First-principles data

GGA-PBEsol predicts that tetragonal Nb2Co2SnPb [P-4m2] has an energy of mixing from NbCoSn and NbCoPb in the F-43m structure of 1.059 meV/atom.
PW91 gives cubic Nb4Co4Sn3Pb [P-43m] (remark: doubtful: it includes the strain energy of another functional's geometry) an energy of mixing from NbCoSn and NbCoPb in the F-43m structure of 0.988 meV/atom.